[transition-state theory on rev-vdW-DF2//r2SCAN+rVV10] amorphous HfO₂ with 6.7×10¹⁴ OH/cm², reaction O-H* + HfCp(OMe)3 → O-Hf(OMe)3* + CpH (HfCp(OMe)3 = (cyclopentadienyl)trimethoxohafnium) at a full inhibitor layer of (dimethylamino)trimethylsilane (bound by SiMe3(NMe2) + H* → SiC3H9* + C2H7N; 2.5 per nm²), less one molecule per cell,, 1.19 nm² supercell, gas pressure 10 Pa (remark: not checked against measurements; one patch of a glass that a learned potential made; with estimated vibrations): kB T² d ln k/dT for the reaction from the adsorbed state at 250 °C = 0.91 eV, log10 of the forward rate constant from the adsorbed state (s⁻¹) at 250 °C = 3.3, log10 of the rate constant of the reverse reaction in s⁻¹ at 250 °C = -1.3, base-10 logarithm of the reactive sticking coefficient, 250 °C = -8.9
[transition-state theory on optB88-vdW//r2SCAN+rVV10] bare (0001) face of ruthenium, tris(acetylacetonato)ruthenium adsorbed, 1.57 nm² supercell, gas pressure 10 Pa (remark: not checked against measurements; crowded by its periodic images; the adsorbed molecule has a nearly broken bond): log10 θeq of the intact molecule at 250 °C, neglecting reactions = 0.0
[transition-state theory on rev-vdW-DF2//r2SCAN+rVV10] bare (110) face of tungsten, reaction Hf(NMe2)4 → Hf(NMe2)3* + NMe2* (Hf(NMe2)4 = tetrakis(dimethylamido)hafnium) at a full inhibitor layer of (dimethylamino)dimethyl(3,3,3-trifluoropropyl)silane (bound by SiMe2(C2H4CF3)(NMe2) → SiC6H13NF3* + CH3*; 1.3 per nm²), 1.48 nm² supercell, gas pressure 10 Pa (remark: not checked against measurements; an unconfirmed saddle; the inhibitors move aside, over an unknown barrier; with estimated vibrations): log10 of the forward rate constant from the adsorbed state (s⁻¹) at 250 °C = -0.5
[r2SCAN+rVV10] bare (111) face of copper, reaction Ru(EtCp)(dmpd) → C14H19Ru* + H* (by C-H scission; Ru(EtCp)(dmpd) = (2,4-dimethylpentadienyl)(ethylcyclopentadienyl)ruthenium) at a full inhibitor layer of 3-hexyne (bound by hexyne → C6H9* + ½ H2; 2.7 per nm²), slab cell with a surface area of 1.48 nm² (remark: not checked against measurements; an unconfirmed saddle; the inhibitors move aside, over an unknown barrier): apparent barrier (transition state vs. separated reactants) = 1.22 eV, activation barrier relative to the adsorbed state = 1.87 eV, ETS(inhibited) − ETS(uninhibited), each at its best site = 1.30 eV
[transition-state theory on r2SCAN+rVV10] amorphous SiO2 with 4.1 OH per nm², reaction O-[C3H9Si]* + Y(MeCp)3 → O-Y(MeCp)2* + [C3H9Si]MeCp (Y(MeCp)3 = tris(methylcyclopentadienyl)yttrium) at a full inhibitor layer of (dimethylamino)trimethylsilane (bound by SiMe3(NMe2) + H* → SiC3H9* + C2H7N; 2.8 per nm²), 1.45 nm² cell, gas at 10 Pa (remark: not checked against measurements; a higher saddle may lie on the way; a spectator ligand has slipped on or left its metal; one patch of a glass that a learned potential made; the slab has a lower form; with estimated vibrations): common logarithm of the net per-site reaction rate in s⁻¹ at 150 °C, competition from other reactions ignored = -37.3, common logarithm of the net per-site reaction rate in s⁻¹ at 250 °C, competition from other reactions ignored = -30.7, common logarithm of the net per-site reaction rate in s⁻¹ at 350 °C, competition from other reactions ignored = -26.2
[r2SCAN+rVV10] bare TiN(100), reaction [C6H6O3P]* + Ru(tmm)(CO)3 → [C6H6O3P]Ru(tmm)(CO)2* + CO (Ru(tmm)(CO)3 = tricarbonyl(trimethylenemethane)ruthenium) at a full inhibitor layer of phenylphosphonic acid (bound by PhPO3H2 → PC6H6O3* + ½ H2; 4.5 per nm²), less one molecule per cell,, 1.78 nm² cell: d(Ru–O) of the reacting pair at the TS = 2.61 Å, d(Ru–C) of the reacting pair at the TS = 2.66 Å
[optB88-vdW//r2SCAN+rVV10] amorphous Al₂O₃ with 7.2×10¹⁴ OH/cm², reaction [C2H5S2]* + MoCl5 → Cl* + [C2H5S2]MoCl4 at a full inhibitor layer of 1,2-ethanedithiol (bound by ethanedithiol + OH* → C2H5S2* + H2O; 2.7 per nm²), slab cell with a surface area of 1.11 nm² (remark: not checked against measurements; one patch of a glass that a learned potential made; the slab has a lower form): reaction energy before product desorption, relative to the separated reactants = -1.83 eV
[transition-state theory on HSE06-D3(BJ)//r2SCAN+rVV10 (no better than guessing on published processes)] H-passivated Si₀.₅Ge₀.₅(100)-(2×1) surface, one H on each dimer atom, against amorphous SiO₂ with an OH density of 4.1 per nm², initial uptake of (cyclopentadienyl)tris(dimethylamido)hafnium with no inhibitor, precursor pressure of 10 Pa (remark: r2SCAN+rVV10 missed its lab check on sticking probabilities; first steps on ideal surfaces, not a film's selectivity; one patch of a glass that a learned potential made; the slab has a lower form; this approach missed its lab check on selectivity): log10(rate on H-terminated SiGe / rate on SiO₂) at 150 °C = -1.3, log10(rate on H-terminated SiGe / rate on SiO₂) at 250 °C = -2.3, log10(rate on H-terminated SiGe / rate on SiO₂) at 350 °C = -2.9